| Compound | Symmetry | System | experimental value | Method | Result |
|---|---|---|---|---|---|
| Zn4MgSe5 | #156 | - | - | r²SCAN+rVV10 | ρ 4.88 g/cc; E_hull (compound itself excluded from the hull) 18 meV per atom; crystal binding energy relative to isolated atoms 3.14 eV per atom |
| Rh2Si | #62 | - | - | HSE | calculated energy gap 0.00 eV |
| Pt5ScGe(112) surface | #123 | - | - | r²SCAN | specific surface energy 1.75 J m-2 |
| Ag8Hf3SnP8O32 | #2 | - | - | r²SCANh | calculated E_gap with SO coupling 4.03 eV; ρ 5.20 g/cc; E_hull (compound itself excluded from the hull) 42 meV per atom |
| InSe (indium(II) selenide) | #139 | start: HSE06 | InSe (ε and β): band gap 1.25 eV (298 K, direct, approximate) | GW (G0W0@HSE06) | calculated energy gap 0.24 eV |
| Rh15Te16 | #10 | - | - | r²SCAN | elastic shear modulus 39 GPa; tensile modulus 106 GPa |
| Pu2BeSi3 | Fmmm | - | - | r²SCAN | highest magnetic moment on any atom 4.90 μB; Js 0.00 T; spin polarization ratio at the Fermi energy (absolute value) 0.00 %; E(lowest non-FM order) − E(FM) -50 meV per magnetic atom |
| In7Sc24LaS48 | #146 | - | - | r²SCANh | calculated E_gap with SO coupling 2.35 eV; ρ 3.43 g/cc; E_hull (compound itself excluded from the hull) 52 meV per atom |